Calculated properties

Q: What does DFT (LDA) give for Sr2Ag2TeSBr2 in Imma (remark: doubtful: it includes the strain energy of another functional's geometry)?
A: The mixing enthalpy with respect to P4/nmm SrAgTeBr and P4/nmm SrAgSBr is -2.454 meV/atom.